DFT results

[r2SCAN+rVV10] Ge1 Sn1(110) slab (F-43m, #216), H-terminated 6.6 Å slab: electron affinity = 3.72 eV
[DFT (r2SCAN)] Cr1 N3 Ti2 (Immm, #71): formation energy = -1.55 eV/atom